With PBEsol on HSE06 geometries, we obtain for the silicon–vacancy complex (Si_{N}–V_{N}) in beta-Si3N4 (charge +1, spin 1/2, on the N site with 3 Si at a mean 1.73 Å and the N site with 3 Si at a mean 1.74 Å, about C1 symmetry, nucleus: N with 3 Si at 1.74 to 1.79 Å, 4.32 Å from the atom with the most spin) a ¹⁴N isotropic hyperfine coupling constant of 20.1 MHz, an axial part b of the ¹⁴N hyperfine interaction (A∥ = a_iso + 2b) of 2.05 MHz, a CQ(¹⁴N) of -2.19 MHz and a net unpaired spin inside the atomic Voronoi polyhedron of 0.043 electrons.
With r²SCAN on HSE06 geometries, we obtain for the hydrogen–hydrogen complex (H_{i}–H_{i}) in h-BN (P6_3/mmc) (at the measured lattice, charge -1, spin 1/2, about C2h symmetry, nucleus: N with 3 B at 1.44 to 1.45 Å, 3.49 Å from the atom with the most spin, mean of 2 alike) (remark: this charge is never the stable one; in a test radical the isotropic part was over 25% off the all-electron value) a ¹⁴N isotropic hyperfine coupling constant of 0.15 MHz and an axial part b of the ¹⁴N hyperfine interaction (A∥ = a_iso + 2b) of 0.25 MHz.
With r²SCAN on HSE06 geometries, we obtain for a nitrogen vacancy (V_{N}) in wurtzite AlN (P6_3mc) (charge -2, spin 1/2, about Cs symmetry, nucleus: N with 4 Al at 1.87 to 2.02 Å, 2.02 Å from the atom with the most spin, mean of 2 alike) (remark: in a test radical the isotropic part was over 25% off the all-electron value) a ¹⁴N isotropic hyperfine coupling constant of 10.9 MHz and an axial part b of the ¹⁴N hyperfine interaction (A∥ = a_iso + 2b) of 1.09 MHz.
With hybrid DFT (HSE06), we obtain for fluorine on the nitrogen site (F_{N}) in wurtzite GaN (charge +1, spin 1/2, about Cs symmetry, nucleus: N with 4 Ga at 1.94 to 1.95 Å, 1.95 Å from the atom with the most spin) (remark: this charge is never the stable one) a ¹⁴N isotropic hyperfine coupling constant of 31.6 MHz, an axial part b of the ¹⁴N hyperfine interaction (A∥ = a_iso + 2b) of 3.23 MHz, a CQ(¹⁴N) of -0.13 MHz, a ηQ of 0.66, a net unpaired spin inside the atomic Voronoi polyhedron of 0.072 electrons and a s-orbital spin population in the atom's PAW sphere of 0.011 electrons.
Calculations on a nitrogen-on-oxygen antisite defect (N_{O}) in sinoite (Si2N2O) (charge +1, spin 1, about Cs symmetry, nucleus: N with 3 Si at 1.70 to 1.74 Å, 2.71 Å from the atom with the most spin, mean of 2 alike) with PBEsol on HSE06 geometries (remark: HSE06, which gave the structure, may spread the hole too far) yield a ¹⁴N isotropic hyperfine coupling constant of 2.94 MHz, an axial part b of the ¹⁴N hyperfine interaction (A∥ = a_iso + 2b) of 2.47 MHz, a CQ(¹⁴N) of -1.49 MHz and a net unpaired spin inside the atomic Voronoi polyhedron of 0.097 electrons.
With hybrid DFT (HSE06), we obtain for interstitial N in α-Al2O3 (R-3c) (charge +2, spin 1/2, about C1 symmetry, nucleus: N with 2 O at 1.33 to 1.37 Å and 1 Al at 1.92 Å, part of the defect and with the most spin) (remark: a lower, rearranged state exists) a ¹⁴N isotropic hyperfine coupling constant of 52.8 MHz, an axial part b of the ¹⁴N hyperfine interaction (A∥ = a_iso + 2b) of 44.0 MHz, a CQ(¹⁴N) of 5.28 MHz, a ηQ of 0.31, a net unpaired spin inside the atomic Voronoi polyhedron of 0.681 electrons and a s-orbital spin population in the atom's PAW sphere of 0.027 electrons.
With hybrid DFT (HSE06), we obtain for the nitrogen–vacancy complex (N_{C}–V_{Si}) in 4H-SiC (4H polytype, charge 0, spin 3/2, on the hexagonal site of C and the quasi-cubic site of Si, about Cs symmetry, nucleus: N with 3 Si at 1.78 Å, part of the defect, 3.47 Å from the atom with the most spin) (remark: a state with opposed spins is lower; not HSE06's ground state) a ¹⁴N isotropic hyperfine coupling constant of 2.05 MHz, an axial part b of the ¹⁴N hyperfine interaction (A∥ = a_iso + 2b) of 0.77 MHz, a CQ(¹⁴N) of -2.18 MHz, a ηQ of 0.13, a net unpaired spin inside the atomic Voronoi polyhedron of 0.046 electrons and a s-orbital spin population in the atom's PAW sphere of 0.003 electrons.